* Hf(MeCp)2Me(OMe) adsorbed on amorphous SiO2 with 2.1 OSiMe3 and 2.1 OH per nm², 0.69 intact molecules per nm²: r²SCAN+rVV10 (remark: one small patch, and a learned potential made the glass; the surface is metastable, as it has a lower form) deformation energy of the surface 0.36 eV, deformation energy of the adsorbate 0.16 eV, adsorbate-slab interaction energy, excluding deformation energies -1.59 eV, E$_{ads}$,nl (nonlocal dispersion part of the adsorption energy) -0.91 eV
* ZnEt2 adsorbed on bare monoclinic HfO2(-111), 0.76 intact molecules per nm²: r²SCAN+rVV10 deformation energy of the surface 0.31 eV, deformation energy of the adsorbate 0.52 eV, adsorbate-slab interaction energy, excluding deformation energies -2.47 eV, E$_{ads}$,nl (nonlocal dispersion part of the adsorption energy) -0.61 eV
* B$_{2}$H$_{6}$/α-Al$_{2}$O$_{3}$(0001) (clean surface), 0.73 intact molecules per nm²: r²SCAN+rVV10 deformation energy of the surface 0.11 eV, deformation energy of the adsorbate 0.06 eV, adsorbate-slab interaction energy, excluding deformation energies -0.83 eV, E$_{ads}$,nl (nonlocal dispersion part of the adsorption energy) -0.21 eV
* Si(100)-(2×1) with one NH$_{2}$ and one H on each dimer (NH$_{2}$ all on the same side of the row) and adsorbed Cl$_{2}$, 0.85 intact molecules per nm²: r²SCAN+rVV10 (remark: at best metastable, as a reacted form is lower in r2SCAN+rVV10) deformation energy of the surface 0.12 eV, deformation energy of the adsorbate 0.23 eV, adsorbate-slab interaction energy, excluding deformation energies -1.01 eV, E$_{ads}$,nl (nonlocal dispersion part of the adsorption energy) -0.15 eV, ΔZPE_ads 0.02 eV, highest harmonic wavenumber of the adsorbate 340 cm-1
* MeNH2 adsorbed on bare anatase TiO2(101), 0.86 intact molecules per nm²: r²SCAN+rVV10 deformation energy of the surface 0.21 eV, deformation energy of the adsorbate 0.02 eV, adsorbate-slab interaction energy, excluding deformation energies -1.70 eV, E$_{ads}$,nl (nonlocal dispersion part of the adsorption energy) -0.21 eV
* octafluorocyclobutane adsorbed on β-Si3N4(0001) with 6.0 OH and 6.0 NH per nm², 0.67 intact molecules per nm²: r²SCAN+rVV10 (remark: the surface is metastable, as it has a lower form) deformation energy of the surface 0.01 eV, deformation energy of the adsorbate 0.02 eV, adsorbate-slab interaction energy, excluding deformation energies -0.58 eV, E$_{ads}$,nl (nonlocal dispersion part of the adsorption energy) -0.37 eV
* SF$_{6}$ on 2×1-reconstructed Si$_{0.5}$Ge$_{0.5}$(100) with both atoms of each dimer capped by one H, 0.82 intact molecules per nm²: r²SCAN+rVV10 (remark: one random arrangement of the alloy; at best metastable, as a reacted form is lower in r2SCAN+rVV10) deformation energy of the surface 0.00 eV, deformation energy of the adsorbate 0.00 eV, adsorbate-slab interaction energy, excluding deformation energies -0.25 eV, E$_{ads}$,nl (nonlocal dispersion part of the adsorption energy) -0.20 eV
* NO/wz-ZnO(10$\bar{1}$0), hydroxylated (terminal OH: 3.0 nm⁻², bridging OH: 3.0 nm⁻², H$_{2}$O: 3.0 nm⁻²), 0.75 intact molecules per nm²: r²SCAN+rVV10 deformation energy of the surface 0.01 eV, deformation energy of the adsorbate 0.00 eV, adsorbate-slab interaction energy, excluding deformation energies -0.26 eV, E$_{ads}$,nl (nonlocal dispersion part of the adsorption energy) -0.13 eV, ΔZPE_ads 0.03 eV, highest harmonic wavenumber of the adsorbate 1930 cm-1